## tetragonal Zn4SSe2Te [I-42m, #121]
SCAN+rVV10 results
directional harmonic mean hole mass ⟨1/mh*⟩⁻¹: 0.328 m0